{"compound": "MgZnGeSe4", "space_group": "#82", "system": "on the lattice of ZnCdGeSe4", "method": "PBEsol", "static dielectric constant κ": 9}
{"compound": "In3AlP3As", "space_group": "#38", "system": "+1.2% biaxial strain in the (010) plane", "method": "PBEsol", "remark": "doubtful", "static dielectric constant κ": 14}
{"compound": "Rb6OTe2", "space_group": "#164", "method": "r2SCAN+D3(BJ)-ATM", "static dielectric constant κ": 8}
{"compound": "Ca4Ga6O13", "space_group": "I-43m", "method": "r2SCAN", "static dielectric constant κ": 7}
{"compound": "BaLa2HfO6", "space_group": "#146", "method": "r2SCAN", "static dielectric constant κ": 19}
{"compound": "BaZnO2", "space_group": "P3121", "system": "-3.6% uniaxial strain along [0001]", "method": "r2SCAN", "static dielectric constant κ": 13}
{"compound": "AgTlTe", "space_group": "#129", "method": "PBEsol", "remark": "doubtful", "static dielectric constant κ": 32}
{"compound": "Cs2MgSnTe4", "space_group": "#121", "method": "r2SCAN", "static dielectric constant κ": 8}